Computed values

Calculations on γ′-AlNi₃ with r2SCAN + SOC yield a nickel orbital moment m_orb for S ∥ a of 0.019 μ_B.